{"compound": "Nb₃Ta₁₀ (010)", "space_group": "P1̄, No. 2", "system": "film thickness 5.4 Å", "method": "r2SCAN", "average nearest-neighbour interatomic distance [Å]": 2.650, "z_max − z_min of the slab's atomic positions [Å]": 4.454, "minimum interatomic distance [Å]": 2.563}
{"compound": "SnScO₂ (112̄0)", "space_group": "R3̄m, No. 166", "system": "film thickness 9.6 Å", "method": "r2SCAN", "average nearest-neighbour interatomic distance [Å]": 2.085, "z_max − z_min of the slab's atomic positions [Å]": 7.841, "minimum interatomic distance [Å]": 1.990}
{"compound": "MnFe2PdNi2", "space_group": "P4/mmm", "system": "(110) surface, 7.4 Å film", "method": "r2SCAN", "average nearest-neighbour interatomic distance [Å]": 2.453, "z_max − z_min of the slab's atomic positions [Å]": 6.208, "minimum interatomic distance [Å]": 2.381}
{"compound": "Ta2MoN3", "space_group": "P-62m", "system": "(10-10) surface, 13.4 Å film", "method": "r2SCAN", "average nearest-neighbour interatomic distance [Å]": 2.031, "z_max − z_min of the slab's atomic positions [Å]": 12.39, "minimum interatomic distance [Å]": 1.957}
{"compound": "YNi2B2C", "space_group": "I4/mmm", "system": "(100) surface, 7.0 Å film", "method": "r2SCAN", "average nearest-neighbour interatomic distance [Å]": 1.825, "z_max − z_min of the slab's atomic positions [Å]": 5.470, "minimum interatomic distance [Å]": 1.453}
{"compound": "uranium dodecaboride (001)", "space_group": "Fm3̄m, No. 225", "system": "film thickness 3.7 Å", "method": "r2SCAN", "average nearest-neighbour interatomic distance [Å]": 1.706, "z_max − z_min of the slab's atomic positions [Å]": 2.049, "minimum interatomic distance [Å]": 1.534}
{"compound": "Al₄CoGd₂Ge₂ (100)", "space_group": "I4/mmm, No. 139", "system": "film thickness 8.2 Å", "method": "PBEsol", "average nearest-neighbour interatomic distance [Å]": 2.583, "z_max − z_min of the slab's atomic positions [Å]": 6.284, "minimum interatomic distance [Å]": 2.340}
{"compound": "niobium subcarbide", "system": "(010) surface slab, roughly 8 Å in thickness, outermost Nb sites occupied by V", "method": "PBEsol", "average nearest-neighbour interatomic distance [Å]": 2.054, "z_max − z_min of the atomic positions [Å]": 6.002, "minimum distance d_min from a substitution site to any atom in the rest of the slab [Å]": 1.970}
{"compound": "La3PSe2", "space_group": "Immm", "system": "(001) surface, 19.2 Å film", "method": "r2SCAN", "average nearest-neighbour interatomic distance [Å]": 2.978, "z_max − z_min of the slab's atomic positions [Å]": 17.42, "minimum interatomic distance [Å]": 2.847}
{"compound": "NaCuBrI", "space_group": "P3m1", "system": "(11-20) surface, 8.7 Å film", "method": "HSE06", "average nearest-neighbour interatomic distance [Å]": 2.569, "z_max − z_min of the slab's atomic positions [Å]": 7.248, "minimum interatomic distance [Å]": 2.394}
{"compound": "Au₂MgBa (101̄0)", "space_group": "R3̄m, No. 166", "system": "film thickness 8.1 Å", "method": "r2SCAN", "average nearest-neighbour interatomic distance [Å]": 2.862, "z_max − z_min of the slab's atomic positions [Å]": 6.878, "minimum interatomic distance [Å]": 2.667}
{"compound": "V₅Ge (010)", "space_group": "Cmmm, No. 65", "system": "film thickness 18.4 Å", "method": "r2SCAN", "average nearest-neighbour interatomic distance [Å]": 2.545, "z_max − z_min of the slab's atomic positions [Å]": 16.43, "minimum interatomic distance [Å]": 2.446}
{"compound": "RuAsTe", "space_group": "P21/c", "system": "(001) surface, 14.7 Å film", "method": "r2SCAN", "average nearest-neighbour interatomic distance [Å]": 2.474, "z_max − z_min of the slab's atomic positions [Å]": 13.23, "minimum interatomic distance [Å]": 2.336}
{"compound": "SnCuCa (100)", "space_group": "P4/nmm, No. 129", "system": "film thickness 11.1 Å", "method": "r2SCAN", "average nearest-neighbour interatomic distance [Å]": 2.748, "z_max − z_min of the slab's atomic positions [Å]": 9.230, "minimum interatomic distance [Å]": 2.553}
{"compound": "Ru₂HoSi₂ (100)", "space_group": "I4/mmm, No. 139", "system": "film thickness 4.1 Å", "method": "PBEsol", "average nearest-neighbour interatomic distance [Å]": 2.459, "z_max − z_min of the slab's atomic positions [Å]": 2.212, "minimum interatomic distance [Å]": 2.334}
{"compound": "Pd5Au", "space_group": "C2/m", "system": "(100) surface, 9.0 Å film", "method": "r2SCAN", "average nearest-neighbour interatomic distance [Å]": 2.765, "z_max − z_min of the slab's atomic positions [Å]": 7.011, "minimum interatomic distance [Å]": 2.733}